one HCl molecule on freestanding O-doped porous graphene (pore of one missing six-atom ring, 6 substitutional O atoms at the rim)
functional: rev-vdW-DF2 on r²SCAN+rVV10 geometries
remark: r2SCAN+rVV10 missed its lab check on the few such cases measured; partly strain, at r2SCAN+rVV10's lattice constant
energy of the penetration transition state with respect to the free gas: 0.55 eV
through-plane migration barrier (physisorbed state → TS): 0.82 eV

one H2 molecule on free-standing monolayer h-BN with a single B vacancy
functional: rev-vdW-DF2 on r²SCAN+rVV10 geometries
remark: r2SCAN+rVV10 missed its lab check on the few such cases measured; one such state, which may not be the lowest
energy relative to the free gas (dissociated and chemisorbed): -5.22 eV